{"compound": "Ti2Nb3Ru5", "space_group": "P4/mmm", "method": "LDA", "electronic density of states near the Fermi level (within about 0.2 eV) [states/eV per atom]": 0.945}